Simulation summary

Cr2Pt2AgAu3 [Fmmm] by DFT (r2SCAN) -> V/N 16.2 A^3/atom
monoclinic LiScHfCoCu2Al3 [Pm] by BEEF-vdW -> average DOS within approximately ±0.2 eV of the Fermi level 0.645 states/eV per atom
rhombohedral CoCr2SnO6 [R3], on the lattice of MnCr2SnO6 by DFT (PBEsol) -> net magnetization 0.30 μ_B/atom
chalcopyrite CuBSe2 [I-42d], -4.5% biaxial strain in the (001) plane, other dimensions held by hybrid DFT (HSE06) -> E_onset (α = 10 μm⁻¹) 3.818 eV, R at 589 nm 23.35 %, refractive index at 589 nm 2.870, optical constant k at λ = 589 nm 0.000, refractive index at 193 nm 2.388, optical constant k at λ = 193 nm 2.011
tetragonal ScAgSe2 [P-42_1m] by DFT (r2SCAN) -> directionally averaged hole effective mass (harmonic mean) 0.486 m0
Al4N3P [Amm2] by vdW-DF2 -> V/N 13.3 A^3/atom
cubic Sr3PbO4 [Pm-3m] by LDA (VWN) -> theoretical band gap Eg 1.52 eV
cubic Cu7Ag [Fm-3m], on the lattice of Pd7Ag by DFT (PBEsol) (remark: doubtful) -> elastic-constant Debye temperature TD 254.8 K
InGaSSe, 2D sheet by HSE06@PBE -> electron affinity χ 3.38 eV
tetragonal CaCrCoC2 [I-4m2], spins parallel by DFT (r2SCAN) (remark: doubtful) -> net magnetization 0.25 μ_B/atom
cubic Au3Sb [Pm-3m] by DFT (r2SCAN) -> average DOS within approximately ±0.2 eV of the Fermi level 0.295 states/eV per atom, mean carrier speed at the Fermi energy 10.54 10⁵ m/s
rhombohedral CaCuBr6 [R-3] by vdW-DF-C09 (remark: doubtful: it includes the strain energy of another functional's geometry) -> formation enthalpy -1.11 eV atom⁻¹